First-principles data

Formula, Symmetry, System, Method, Remark, Thermopower S with 1e+18 carriers/cm³ at 600 K [uV/K], Thermopower S with 1e+19 carriers/cm³ at 600 K [uV/K], Thermopower S with 1e+20 carriers/cm³ at 600 K [uV/K], Thermopower S with 1e+21 carriers/cm³ at 600 K [uV/K]
Sr7Sn(BO3)6, R-3, holes, r2SCAN with spin–orbit coupling, "The holes are so heavy that they may hop rather than move in bands, which the calculation assumes", 845, 647, 448, 251